Computed values

According to r2SCAN, KS8V5 (Cm) has a Bader partial charge averaged over K sites of 0.84 e, a Bader partial charge averaged over V sites of 1.51 e and a Bader partial charge averaged over S sites of -1.05 e.